Calculated properties

* MoTe4Br (space group P-1), sheet, 2 layers: HSE06@PBE E_vac − E_VBM 5.15 eV
* CdAs, (010) film, about 8 Å thick, with P for the outermost As: PBE+D4 E_vac − E_VBM 4.58 eV